DFT results

CsVN2 in Fd-3m, cubic by HSE06 -> calculated smallest valence-to-conduction band gap at the same k-point 1.313 eV
YAgSeS in P3m1, trigonal by rMS-RPBEl -> atomic volume 25.2 Å3/atom
Ag2SnSeTe2 in Cmc21 by r²SCAN -> lattice parameter a 13.54 Å, b lattice parameter 7.692 Å, c-axis length 7.286 Å, ρ 5.850 g/cc, mean nearest-neighbour (NN) spacing 2.686 Å
CrGa2O4 in P-3m1, trigonal by LDA+U -> net spin moment 0.50 μ_B/atom
Tl2GeCl5Br in I4mm, tetragonal by PBEsol -> atomic volume 25.8 Å3/atom
Mg2Sc2MoWO8 in C2/m by HSE06 (remark: not the ground state; without LO-TO splitting) -> top zone-centre optical mode 659 cm⁻¹
Ta3W3N4 in P4mm by PBEsol -> C33 578.7 GPa, C44 153.8 GPa, Poisson's ratio (Voigt–Reuss–Hill average) 0.271, polycrystalline longitudinal elastic wave velocity v_l 6.038 km s⁻¹, transverse elastic wave velocity in the polycrystal 3.383 km s⁻¹, Debye characteristic temperature from elastic data 497.1 K
TaMoAuPt in Pmmm by HSE06 (remark: without LO-TO splitting) -> top zone-centre optical mode 212 cm⁻¹
In2BP3 in I-4m2 by GW (G₀W₀@PBE) -> calculated smallest valence-to-conduction band gap at the same k-point 0.873 eV
TaMo4 in I4/m, +1.2% biaxial strain in the (001) plane by CHGNet 0.3.0 (machine-learned potential) (remark: without LO-TO splitting) -> top zone-centre optical mode 142 cm⁻¹
Al3PAs2 in Imm2 by PBEsol -> polycrystalline longitudinal elastic wave velocity v_l 6.347 km s⁻¹, transverse elastic wave velocity in the polycrystal 3.554 km s⁻¹, Debye characteristic temperature from elastic data 419.9 K
Ga5NPAs3 in Cm, monoclinic by PBEsol -> atomic volume 19.4 Å3/atom